{"compound": "quartz (SiO2)", "space_group": "P3221, #154", "system": "P_Si–N_O, charge +1, spin 1/2, about C1 symmetry, nucleus: O with 1 P at 1.53 Å and 1 Si at 1.68 Å, 2.53 Å from the atom with the most spin", "method": "PBEsol on HSE06 geometries", "isotropic ¹⁷O hyperfine coupling a [MHz]": -1.22, "axial ¹⁷O hyperfine coupling b (A∥ = a + 2b) [MHz]": -8.89, "quadrupole coupling eQVzz/h of ¹⁷O [MHz]": -6.74, "net spin on the atom (in its Voronoi cell) [electrons]": 0.049}